Simulation summary

Rb3FeCl5 (space group I422, no. 97)
functional: a search for hops corrected by DFT (r²SCAN+U+rVV10 and a learned potential, which alone relaxed some or all structures)
activation barrier for chlorine vacancy migration in three dimensions: 1.109 eV